Calculated properties

LuIn3 (Pm-3m), -1.2% biaxial strain in the (001) plane | PBE+D3 | near-Fermi-level density of states (DOS, window half-width ≈ 0.2 eV): 0.412 states/eV per atom | E_strain: 1.698 meV per atom | average of the two in-plane principal stresses (tension taken as positive): -1.221 GPa
ordered Hf0.5Ti0.5O2 (P-42_1m) | PBE | hole effective mass mh* harmonically averaged over directions: 2.485 m_e